First-principles data

Compound & Case & Theory & Remark & Result \\
\hline
(2×1)-reconstructed Si(100) surface with one Si–OH and one Si–H per dimer, all Si–OH on the same side of the row & Si atom (in a molecule with no bond to the surface; bonded to N and 3 C) of intact adsorbed SiMe3(NMe2), coverage 0.85 per nm² & PBEsol ΔSCF on r2SCAN+rVV10 geometries & its lab check passed, but had no case like this & Si 2p3/2 BE (vs. E$_{vac}$ of the adsorbate-free surface, one-point calibration to experiment) 105.41 eV; Si 2p3/2 binding energy shift relative to the substrate peak 1.70 eV \\
(101) face of alpha-cristobalite SiO$_{2}$ carrying 4.9 hydroxyls per square nanometre as single silanols & Si atom (in C2H6ClSi; bonded to 2 C and Cl, and to O of the surface) of the adsorbed product of the step O-H* + SiMe3Cl → O-SiMe2Cl* + CH4, coverage 0.61 per nm² & r2SCAN ΔSCF on r2SCAN+rVV10 geometries & its lab check passed, but had no case like this; the product may have lower forms & Si 2p3/2 BE (vs. E$_{vac}$ of the adsorbate-free surface, one-point calibration to experiment) 107.83 eV; Si 2p3/2 binding energy shift relative to the substrate peak -0.82 eV; initial-state Si 2p3/2 chemical shift referenced to the substrate signal -0.55 eV; relaxation contribution to the Si 2p3/2 chemical shift with respect to the substrate peak -0.27 eV \\